Simulation summary

According to DFT-LDA, Sn2TeO6 (P-31m, trigonal) has a calculated lowest direct band-gap energy E_dir of 2.125 eV.
At the HSE level, TlLiKAs (R3m, rhombohedral) shows a calculated lowest direct band-gap energy E_dir of 1.256 eV.
According to HSE06+D3, YOBr (R-3m) has a calculated lowest direct band-gap energy E_dir of 5.418 eV, a Hill-averaged shear modulus GH of 15.85 GPa, a VRH Young's modulus of 41.01 GPa, a second-order elastic constant C11 of 120.9 GPa, a second-order elastic constant C12 of 39.85 GPa and a second-order elastic constant C13 of 8.64 GPa.
At the r²SCAN0 level, C8H14O4 (P1, triclinic) (biaxially strained by +0.5% in the (010) plane) shows a calculated lowest direct band-gap energy E_dir of 8.014 eV.
At the HSE06+D3(BJ) level, hafnium triselenide (P21/m, monoclinic) shows a calculated lowest direct band-gap energy E_dir of 1.362 eV.
At the HISS level, C3H5N3O8 (Cmc21, orthorhombic) (P = 8 GPa) shows a calculated lowest direct band-gap energy E_dir of 6.353 eV and an orientationally averaged effective hole mass (harmonic average) of 4.324 m₀.
At the PBE0 level, ZnSnSe2 (I-42d, tetragonal) shows a calculated lowest direct band-gap energy E_dir of 1.989 eV.
At the DFT-LDA level, SrBa3Ge2O8 (Amm2, orthorhombic) shows a calculated lowest direct band-gap energy E_dir of 2.520 eV.
At the B3LYP level, C7H5Br2NO2 (P-1, triclinic) (P = 4.5 GPa) shows a calculated lowest direct band-gap energy E_dir of 4.061 eV.
At the HSE06+D3(BJ) level, C12H12S4 (P21/c, monoclinic) (P = 1 GPa) shows a calculated lowest direct band-gap energy E_dir of 2.275 eV and an orientationally averaged effective hole mass (harmonic average) of 0.774 m₀.
Experimentally, Hg2GeSe4 (low-temperature tetragonal, I-4) has a band gap of 1.17 eV. At the evGW0@r²SCAN level, Hg2GeSe4 (I-42m, tetragonal) shows a calculated lowest direct band-gap energy E_dir of 1.517 eV and a median of the energy distribution of optical transitions of 4.776 eV.
At the HSE level, KBrF2 (R-3m, rhombohedral) shows a calculated lowest direct band-gap energy E_dir of 4.430 eV, a second-order elastic constant C11 of 23.75 GPa, a second-order elastic constant C12 of 11.03 GPa, a second-order elastic constant C13 of 15.43 GPa, a second-order elastic constant C33 of 35.20 GPa and a second-order elastic constant C44 of -0.39 GPa.
According to r²SCAN+D3(BJ)-ATM, C6HF5O (Cc) has a calculated lowest direct band-gap energy E_dir of 3.325 eV.
At the r²SCAN level, AlSc4AgSe8 (P-42m, tetragonal) shows a calculated lowest direct band-gap energy E_dir of 1.957 eV.
At the PBEsol0 level, GeSb2S4 (R3m) (-0.8% biaxial strain in the (0001) plane) shows a calculated lowest direct band-gap energy E_dir of 0.616 eV.
According to HSE, SnAlCuSe4 (Imma, orthorhombic) has a calculated lowest direct band-gap energy E_dir of 0.891 eV and a median of the energy distribution of optical transitions of 4.917 eV.
According to r²SCAN+D3(BJ), C10H2F2O2S2 (C2/c, monoclinic) has a calculated lowest direct band-gap energy E_dir of 1.150 eV.
According to CAM-B3LYP, ordered K0.25Rb0.75I (Cmmm, orthorhombic) has a calculated lowest direct band-gap energy E_dir of 7.593 eV.
According to SCAN, SrZnF4 (I41/a) (+1% biaxial strain in the (100) plane) has a calculated lowest direct band-gap energy E_dir of 5.786 eV.
At the DFT-LDA level, MoWO6 (P4mm) (remark: doubtful: the gap is so narrow that the bands may be crossed or inverted) shows a calculated lowest direct band-gap energy E_dir of 0.097 eV.
Experiment gives AgAlS2 (chalcopyrite, I-42d) a band gap of 3.13 eV. According to DFT-LDA, AgAlS2 (P42/m) has a calculated lowest direct band-gap energy E_dir of 2.962 eV.
According to M06-SX, InGa5Te3Se3 (Cm) (+1% biaxial strain in the (001) plane) has a calculated lowest direct band-gap energy E_dir of 1.810 eV.
At the M08-HX level, Cu2InLaTe4 (P2/m, monoclinic) shows a calculated lowest direct band-gap energy E_dir of 2.662 eV and a median of the energy distribution of optical transitions of 6.134 eV.
According to r²SCAN+D3(BJ), C4H15B11Br6Sn (P-1, triclinic) has a calculated lowest direct band-gap energy E_dir of 4.099 eV.